Task: estimate the r2SCAN+rVV10 result for C15H11NO2S6 in P-1.
Answer: average QTAIM charge of C 0.09 e, average QTAIM charge of H 0.08 e, average QTAIM charge of O -1.13 e, average QTAIM charge of N -1.29 e and average QTAIM charge of S 0.22 e

Q: What does r²SCAN give for SrOs2F11 in I4/mcm?
A: The average QTAIM charge of Sr is 1.79 e, the average QTAIM charge of Os is 2.59 e and the average QTAIM charge of F is -0.63 e.